Computed values

- V8Al2C3N3 in P3m1, in the Ti8Al2C3N3 lattice: PBE avg. NN distance rNN 2.182 angstrom, mean first-shell distance ⟨R⟩ for the V site 2.106 angstrom
- CdMgC2S6 in R-3, +1% biaxial (0001) strain at constant perpendicular cell length: r²SCAN avg. NN distance rNN 1.901 angstrom, shortest bond length from Mg to its first coordination sphere 2.615 angstrom, largest Mg–ligand distance in the first coordination shell 2.615 angstrom
- CdZnCl4, isolated sheet, biaxial in-plane strain ε = +1%: PBE avg. NN distance rNN 2.532 angstrom, height difference Δz between the highest and lowest atoms 2.807 angstrom, shortest bond length from Cl to its first coordination sphere 2.489 angstrom, largest Cl–ligand distance in the first coordination shell 2.664 angstrom
- Sr2PtSeO6 in I4/m, in the Sr2PtTeO6 lattice: PBE avg. NN distance rNN 2.181 angstrom, mean bond length between the Se site and its 6 nearest neighbours 2.062 angstrom